Within ωB97M-V//ωB97X-D3(BJ), gaseous CoOF (name: fluorooxocobalt) (remark: not checked against measurements; the double hybrid and the other functionals disagree; spin-contaminated) is found to have a vertical IE of 11.70 eV. Si (Fd-3m) with B on 1.56% of the Si sites (7.7×10²⁰ cm⁻³) (periodic array of neutral dopants, at the undoped r2SCAN lattice, no spin-orbit coupling) was studied in LAK on r²SCAN geometries (remark: the same calculation in HSE06 missed its lab check), where its optical (conductivity) effective mass of holes equals 0.383 mₑ and its unscreened plasma frequency equals 1.67 eV. an isolated pair of neutral Xe and Lu atoms (lowest electronic state found, relative to the separate atoms) was studied in scalar-relativistic PBE0 (remark: not checked against measurements), where its two-body interaction energy at 0.9 Å separation equals 463.4 eV, its two-body interaction energy at 1 Å separation equals 301.2 eV, its two-body interaction energy at 1.1 Å separation equals 201.1 eV, its two-body interaction energy at 1.2 Å separation equals 136.1 eV, its two-body interaction energy at 1.3 Å separation equals 94.38 eV and its two-body interaction energy at 1.4 Å separation equals 65.98 eV. Within HSE06 on r²SCAN geometries, a Ga atom (bonded to 5 O; 2.16 Å from the defect) at an O vacancy holding one H (charge +1; as H on metal; the missing O was bonded to 1 In and 2 Ga; nearest metals Ga at 1.8 Å, Ga at 2.2 Å, In at 2.5 Å, Ga at 2.8 Å and In at 3.6 Å) in amorphous In-Ga-O with In:Ga = 1:1 (remark: such values missed their lab check; a learned potential made the glass) is found to have a nuclear quadrupole coupling constant C_Q of ⁷¹Ga of 29.3 MHz. a single gas-phase pair of neutral H and Os atoms (lowest-energy electronic solution found) was studied in scalar-relativistic r²SCAN, where its energy of the second-lowest electron configuration found relative to the lowest at r = 0.35 Å equals 0.17 eV, its energy of the second-lowest electron configuration found relative to the lowest at r = 0.4 Å equals 0.14 eV, its energy of the second-lowest electron configuration found relative to the lowest at r = 0.45 Å equals 0.13 eV, its energy of the second-lowest electron configuration found relative to the lowest at r = 0.5 Å equals 0.11 eV, its energy of the second-lowest electron configuration found relative to the lowest at r = 0.6 Å equals 0.07 eV and its energy of the second-lowest electron configuration found relative to the lowest at r = 0.7 Å equals 0.02 eV. Within optB88-vdW//r²SCAN+rVV10, the reaction Mo(C6H6)2 → C12H11Mo* + H* (by C-H scission) at a full inhibitor layer of acetic acid (bound by AcOH → C2H3O* + O* + ½ H2; 3.9 per nm²) on bare Mo(110) (1.54 nm² cell) (remark: not checked against measurements; a structure isn't fully relaxed) is found to have a final-state energy with products adsorbed, relative to reactants at infinite separation of 0.57 eV. A Cl atom (bonded to Al, and to Al of the surface; one of 2 alike) of intact adsorbed AlCl3 on bare NiAl(110) surface (coverage 1.08 × 10¹⁴ cm⁻²) was studied in r²SCAN ΔSCF on r²SCAN+rVV10 geometries (remark: its lab check passed, but had no case like this), where its Fermi-referenced Cl 2p3/2 XPS binding energy calibrated to a single measured peak equals 198.91 eV. Within PBE0-D3(BJ)/SMD//B3LYP-D4, the aqueous cleavage of the Nb-N bond of NbO(OH)2-NHNbO(OH)2 (a cluster model of the oxidised surface of a nitride of Nb) by acid hydrolysis with H3O⁺ (3 further explicit waters, etchant at 1 mol/L, hydrolysis) (remark: this method missed its lab check; includes the metal's uptake of water; the metal may hold too few waters; forms with a further bridge, which can be much lower, were left out) is found to have a relative Gibbs energy of the pre-reactive complex (25 °C, separated reactants as zero) of -45.6 kJ/mol and a Gibbs free energy change from the separated reactants to the product complex at 25 °C of -91.2 kJ/mol. polar orthorhombic (Pca21) HfO2 with Y on 6.25% of the cation sites and Nb on 6.25% of the cation sites ((001) film at +2% biaxial strain, one quasi-random Hf28Y2Nb2O64 cell) was studied in LDA (remark: not checked against measurements), where its orientationally averaged static dielectric constant, clamped cell equals 24.4, its out-of-plane static dielectric constant at fixed strain equals 23.7, its mean electronic dielectric constant equals 5.24, its static k value along the long a-axis at fixed strain equals 21.4, its κ along b (static, fixed strain) equals 28.2 and its static dielectric constant along the polar c axis at fixed strain equals 23.7. solid Zr(C13H15)(C7H7) (C13H15 has SMILES CC(C)(C)[c-]1ccc2ccccc21, C7H7 has SMILES C1=CC=C[CH-]C=C1) (crystalline molecular solid, P21/c symmetry, primitive-cell Z = 4) was studied in rev-vdW-DF2, where its volumetric mass density equals 1.492 g/cm3 and its cell edge length parallel to the unique axis equals 11.282 Å. H interstitial near the amorphous HfO2/amorphous InGa3Zn2O8 interface (host a-InGa3Zn2O8, depth from interface 2: 1.2 Å, bonded neighbors: 1 O at q = +1, 2 Zn at q = -1, Fermi level: VBM of a-InGa3Zn2O8, reservoir: H2 molecules) was studied in HISS (remark: one site in one model; not checked against measurements), where its ΔHf (q = +1) equals -3.88 eV. gaseous Hf(NH2) (name: amidohafnium) was studied in binary-encounter-Bethe (BEB) theory on Hartree-Fock orbitals with an ωB97M-V threshold (remark: not checked against measurements; its ionization threshold is unsure; Hartree-Fock's electronic state may differ from DFT's), where its maximum total ionisation cross section by electron impact equals 9.12 Å² and its electron energy E_max at peak ionization cross section equals 52 eV. Within r²SCAN+rVV10, iPrOH adsorbed on amorphous Al2O3 with 7.2 OH per nm² (adsorbed as the whole molecule, 0.90 per square nanometre) (remark: one small patch, and a learned potential made the glass; the surface is metastable, as it has a lower form) is found to have a substrate deformation energy E_def,sub of 0.35 eV, a molecular deformation energy on adsorption of 0.09 eV, an interaction term of the adsorption energy, with adsorbate and surface in their deformed geometries of -1.68 eV and a nonlocal dispersion component of E_ads of -0.29 eV. Within r²SCAN+rVV10, CHF3 adsorbed on α-cristobalite SiO2(101) with 2.4 OSiMe3 and 2.4 OH per nm² (coverage 0.61 per nm², intact) (remark: one of several forms of this termination) is found to have a closest-contact distance between adsorbate F and surface H atoms not bonded to each other of 2.21 Å, a largest C-F bond length change upon adsorption of 0.006 Å and a largest C-H bond length change upon adsorption of -0.003 Å. Within rev-vdW-DF2, atomic aluminum adsorbed as a layer on Co(0001) (0.85 nm² surface supercell) (remark: not checked against measurements; lies above a mixture of thinner and denser layers in rev-vdW-DF2) is found to have an average formation energy per adsorbate at a coverage of 4.7 nm⁻², relative to bulk Al of -0.55 eV, an average formation energy per adsorbate at a coverage of 7.1 nm⁻², relative to bulk Al of -0.68 eV and an average formation energy per adsorbate at a coverage of 16.5 nm⁻², relative to bulk Al of -0.51 eV. a single gas-phase pair of neutral Mn and Ru atoms (most stable electronic state found, E = 0 for the dissociated atoms) was studied in scalar-relativistic Hartree-Fock (remark: not checked against measurements), where its two-body interaction energy at 0.25 Å separation equals 11178.1 eV, its two-body interaction energy at 0.3 Å separation equals 7247.1 eV, its two-body interaction energy at 0.35 Å separation equals 4853.8 eV, its two-body interaction energy at 0.4 Å separation equals 3386.9 eV, its two-body interaction energy at 0.45 Å separation equals 2423.6 eV and its two-body interaction energy at 0.5 Å separation equals 1778.0 eV. Within ωB97M-V/C-PCM//B3LYP-D4, Si-H bond oxidation by HO2⁻ in water (Si cluster model SiH(SiH3)2-H) (stepwise oxidation mechanism, 3 additional explicit waters, etchant concentration 1 mol/L) (remark: this method missed its lab check; probably too high, as this functional overestimates saddles with a long O-O bond) is found to have a largest free energy barrier at 25 °C measured from the reactants or any preceding minimum of 78.6 kJ/mol and a per-bond log10 TST rate (rate in s⁻¹) for 1 M etchant at T = 25 °C of -1.0. Within r²SCAN+rVV10, a short-circuited Ta(110)/HfO2(001)/Ta(110) capacitor with a polar Pca2_1 film (8 cation planes thick, bcc Ta strained to fit the film, abrupt single-domain model, polarization counted from cubic fluorite, planes counted from the interface that the polarization points away from) (remark: not checked against measurements) is found to have a mean net Bader charge on the cations of cation layer 1 of 2.36 e, a mean net Bader charge on the cations of cation layer 2 of 2.65 e, a mean net Bader charge on the cations of cation layer 3 of 2.65 e, a mean net Bader charge on the cations of cation layer 4 of 2.65 e, a mean net Bader charge on the cations of cation layer 5 of 2.66 e and a mean net Bader charge on the cations of cation layer 6 of 2.66 e. polar orthorhombic (Pca21) HfO2 with Si on 3.12% of the cation sites and Ti on 3.12% of the cation sites (σ = 0, single SQS configuration, Hf30SiTiO64) was studied in r²SCAN+rVV10, where its average Bader charge of Si equals 3.29 e, its average Bader charge of Hf equals 2.73 e, its average Bader charge of Ti equals 2.36 e and its average Bader charge of O equals -1.37 e. Within HSE06 on r²SCAN geometries, an O atom (bonded to 4 In; 2.87 Å from the defect) at an O vacancy (charge 0; the missing O was bonded to 3 In and 1 Ga; nearest metals In at 1.8 Å, Ga at 1.9 Å, In at 2.6 Å, In at 3.4 Å and In at 3.6 Å) in amorphous phase of In-Ga-Zn-O with 2:1:1 cation stoichiometry (remark: such values missed their lab check; a learned potential made the glass) is found to have a ¹⁷O NMR quadrupolar coupling parameter C_Q of 2.87 MHz. Within B2GP-PLYP-D3(BJ)//ωB97X-D3(BJ), gaseous Y(MeCp)3 (name: tris(methylcyclopentadienyl)yttrium) (remark: not checked against measurements) is found to have a vertical IE of 6.82 eV and an adiabatic ionization potential of 6.82 eV. a short-circuited metal-ferroelectric-metal capacitor of P4mm PbTiO3(001) with SrO-terminated SrIrO3(001) as the metal (abrupt interfaces, cubic-phase perovskite SrIrO3 strained to match a single-domain, TiO2-terminated film of 17 cation planes) was studied in PBEsol with a finer k-mesh on r²SCAN+rVV10 geometries (remark: the same calculation in r2SCAN+rVV10 missed its lab check; carriers spilled into the film in r2SCAN+rVV10, so barriers and fields reflect a pinned band edge, not the interface; includes any change in the interface's bonding), where its switching-induced shift of the electron injection barrier (P away from minus toward the electrode) equals 1.20 eV. Within PBEsol, the Rh adatom on RhSi(001) (MnP-type, Si-terminated) (unreconstructed surface, lowest-energy termination) (remark: the same calculation in r2SCAN missed its lab check on pure metals' adatoms; its lowest form is Si vacancy plus Si adatom plus Rh adatom; may depend on the cell's size; may not be converged with the cell's size; this ideal face wouldn't be stable in equilibrium) is found to have an energy barrier to migration parallel to [010] of 0.73 eV, an effective diffusion barrier along [010], formation energy plus migration barrier, stoichiometric crystal at 300 °C of 1.01 eV and a transition-state energy relative to the unreconstructed defect for migration along [010] of 0.64 eV. Within ωB97M-V/SMD//B3LYP-D4 with 12 explicit outer waters, the [Cu(C2H5O7P2)(OH)(H2O)2]²⁻ anion in water (square pyramidal, doublet, ligand bound by 2 phosphoryl O, protonated at alcohol O and phosphoryl O; ligand, in any protonation state: 1-hydroxyethane-1,1-diphosphonate) is found to have a total outer-water charge (IAO) of -0.56 e.